alpha-Bi2O3 [P21/c], no spin
functional: r²SCAN
heat of formation: -1.28 eV per atom
lab value: Bi2O3 (P21/c): formation enthalpy = -1.19 eV/atom

NaLiBe2As2 [P63/mmc]
functional: r²SCAN
heat of formation: -0.53 eV per atom

ordered LiBr0.25Cl0.75 [I-42m]
functional: r2SCANh
computed minimum direct band gap: 6.93 eV
crystallographic density Dx: 2.07 g cm⁻³

Ba2Cr3O4Cl2 [I4/mmm]
functional: r²SCAN
heat of formation: -2.37 eV per atom

marcasite-type FeSe2 [Pnnm]
functional: GGA-PBE
crystallographic density Dx: 7.11 g cm⁻³
E_hull (compound itself excluded from the hull): -144 meV/atom
cohesion energy: 3.74 eV per atom
lab value: density = 7.12 g/cm³ (marcasite, X-ray diffraction)

RbCu2Sb2 [I4/mmm]
functional: r2SCAN+rVV10
heat of formation: -0.17 eV per atom

Dy3TiBi5 [P63/mcm], compare: mixture
functional: RPBE against the same mixture
energy above the competing-phase mixture (RPBE): 41 meV/atom

monoclinic Pb2CoTeO6 [C2/m]
functional: r²SCAN
heat of formation: -1.20 eV per atom